Simulation summary

dicalcium stannate (Ca2SnO4) (space group Pbam), P-for-Sn substitution (P_Sn), 1 in every 4 substituted; HSE06; calculated widest band gap in the vicinity of the Fermi level: 3.215 eV; calculated E_gap (HOMO-LUMO): 0.000 eV; vs experiment: undoped Ca2SnO4 (Pbam): band gap = 5.05 eV
NbSeO5 (space group P1), neutral O vacancy (V_O) (site 10 of 10), 28-site supercell; HSE06; calculated widest band gap in the vicinity of the Fermi level: 4.055 eV; calculated E_gap (HOMO-LUMO): 4.055 eV